Calculated properties

a 5-atom Mg cluster on bare monoclinic HfO2(-111), lowest heaped or upright form | r2SCAN+rVV10 | shortest Mg-Mg distance within the cluster: 2.87 Å | shortest distance to a surface O atom: 1.93 Å | net Hirshfeld spin moment on the cluster: 0.1 μB | adhesion energy against the free cluster frozen in this shape (positive if bound): 5.24 eV